Simulation summary

At the r²SCAN+rVV10 level, the band of the symmetric Si-Cl stretch of Cl bonded to Si (one mode per cell) at the reacting site after the step O-H* + SiHCl3 → O-SiHCl2* + HCl on amorphous SiO2 with a surface OH density of 4.1 nm⁻² (computational cell 1.5 nm² in area) (remark: such values missed their lab check in r2SCAN+rVV10; one small patch, and a learned potential made the glass; the product may have lower forms; less sure, as it couples to atoms that were held) shows a harmonic frequency of 504 cm^-1 and a harmonic freq. (deuterated, H → D) of 496 cm^-1.